r2SCAN+rVV10 run on SrIr2P2 (space group P3221) finished: density = 9.63 g/cm3, formation energy ΔE_cp relative to the most competing phases = -96 meV per atom, cohesive energy = 5.86 eV per atom
HSE06+D3 run on Sn19In2Sr19O40 (space group C2) finished: cell volume per atom = 19.7 Å³ per atom
r2SCAN run on Al2RuFe2Si3 (space group P-1), neutral iron vacancy, in the iron-rich limit finished: formation energy = 1.81 eV
HSE06 run on TaCu3Te4 (space group Fmm2) finished: calculated minimum direct energy gap = 1.99 eV, calculated band-gap energy (incl. SOC) = 1.42 eV
r2SCAN run on Th7CeO16 (space group Fm-3m) finished: shear modulus G = 91 GPa, Young's modulus = 237 GPa
r2SCAN+rVV10 run on K2NiF4-type MgRb2F4 finished: density = 4.06 g/cm3, formation energy ΔE_cp relative to the most competing phases = -8 meV per atom, cohesive energy = 4.42 eV per atom
r2SCAN run on Zr2HfO6 (space group Pca2_1) finished: net spin moment = 0.00 Bohr magnetons per atom
r2SCAN run on Zn3Ge7P6 (space group P-4m2) finished: cell volume per atom = 20.6 Å³ per atom
HSE06+D3 run on SnP2S6 (space group R3) finished: formation energy from the elements = -0.36 eV per atom
r2SCAN run on Pd4B (space group Pm-3m) finished: cell volume per atom = 14.0 Å³ per atom
r2SCAN+rVV10 run on Bi3La2Sr2 (space group I2_13) finished: bulk modulus B_0 = 42 GPa
r2SCAN+rVV10 run on Na3Si2B6 (space group P-3m1) finished: formation energy from the elements = -0.11 eV per atom
the RPA on the rivals' mixture (on r2SCAN's orbitals) run on Hf2N3H2 (space group R-3m) finished: energy above the mixture of competing phases (RPA) = 87 meV per atom
r2SCAN run on Ti11Pt3B12C4 (space group P-3m1) finished: shear modulus G = 174 GPa, Young's modulus = 422 GPa
r2SCAN+rVV10 run on Ca2As2O7 (space group C2) finished: flatness of the equilibrium crystal habit = 1.03
r2SCAN run on Ta9Pt2C8 (space group R-3m) finished: cell volume per atom = 12.0 Å³ per atom